We ran r²SCAN on an O atom (bonded to 1 In, 1 Ga and 1 Zn; 2.62 Å from the defect) at an O vacancy holding one H (charge -1; as H on metal; the missing O was bonded to 2 Ga and 1 Zn; nearest metals In at 2.0 Å, In at 2.1 Å, In at 2.4 Å, Ga at 2.8 Å and Ga at 3.5 Å) in amorphous InGaZnO4 (remark: such values missed their lab check; a learned potential made the glass; it may ionize in a larger cell; metals trap two of the electrons, and in HSE06 such forms are almost never as stable as charge +1) and found that its ¹⁷O C_Q is 6.16 MHz and its asymmetry parameter of the nuclear quadrupole interaction is 0.20.
We ran r²SCAN on an O atom (bonded to 1 In, 1 Ga and 2 Zn; 2.95 Å from the defect) at interstitial H (charge -1; as H on metal; nearest metals Zn at 1.7 Å, Zn at 1.8 Å, Ga at 2.2 Å, Zn at 2.9 Å and Zn at 3.1 Å) in amorphous In-Ga-Zn oxide (In:Ga:Zn = 1:1:2) (remark: such values missed their lab check; a learned potential made the glass; usually not the lowest form at this charge; includes a lasting rearrangement of the glass) and found that its ¹⁷O C_Q is 2.37 MHz and its asymmetry parameter of the nuclear quadrupole interaction is 0.20.
When an O atom (bonded to 2 Ga and 1 Zn; 3.85 Å from the defect) at an O vacancy (charge 0; the missing O was bonded to 1 Ga and 3 Zn; nearest metals Zn at 1.5 Å, Ga at 1.5 Å, Zn at 2.0 Å, Zn at 2.3 Å and Zn at 3.4 Å) in a-InGaZnO (In:Ga:Zn = 1:3:6) is calculated with LAK on r²SCAN geometries (remark: such values missed their lab check; a learned potential made the glass), the ¹⁷O C_Q is 4.54 MHz.
We ran r²SCAN on an O atom (bonded to 1 In and 2 Ga; 3.41 Å from the defect) at an O vacancy holding two H (charge 0; as two H on metals; the missing O was bonded to 2 Ga and 1 Zn; nearest metals Ga at 1.9 Å, Zn at 1.9 Å, Ga at 2.2 Å, Ga at 2.8 Å and In at 3.6 Å) in amorphous In-Ga-Zn oxide (In:Ga:Zn = 2:1:1) (remark: such values missed their lab check; a learned potential made the glass; includes a lasting rearrangement of the glass) and found that its ¹⁷O C_Q is 5.35 MHz and its asymmetry parameter of the nuclear quadrupole interaction is 0.38.
When an O atom (bonded to 2 Ga and 1 Zn at 1.83 to 1.93 Å) in a-InGaZnO (In:Ga:Zn = 2:2:1) (pristine structure from quench run 3) is calculated with r²SCAN (remark: such values missed their lab check; a learned potential made the glass), the ¹⁷O C_Q is 4.92 MHz and the asymmetry parameter of the nuclear quadrupole interaction is 0.18.
When an O atom (bonded to 1 In and 3 Zn; 2.15 Å from the defect) at an O vacancy holding two H (charge +2; as one H on metal and a hydroxyl; the missing O was bonded to 3 In and 1 Zn; nearest metals Zn at 2.1 Å, In at 2.1 Å, In at 2.2 Å, In at 2.7 Å and Zn at 2.8 Å) in non-crystalline In-Zn oxide of metal composition In:Zn = 1:3 is calculated with r²SCAN (remark: such values missed their lab check; a learned potential made the glass), the ¹⁷O C_Q is 4.66 MHz and the asymmetry parameter of the nuclear quadrupole interaction is 0.34.
We ran LAK on r²SCAN geometries on an O atom (bonded to 2 In and 1 Zn at 1.92 to 2.11 Å) in a-InGaZnO (In:Ga:Zn = 3:1:2) (pristine structure from quench run 5) (remark: such values missed their lab check; a learned potential made the glass) and found that its ¹⁷O C_Q is 5.15 MHz.
We ran r²SCAN on an O atom (bonded to 3 In at 2.06 to 2.24 Å) in non-crystalline In-Zn oxide of metal composition In:Zn = 5:1 (pristine structure from quench run 1) (remark: such values missed their lab check; a learned potential made the glass) and found that its ¹⁷O C_Q is 5.37 MHz and its asymmetry parameter of the nuclear quadrupole interaction is 0.58.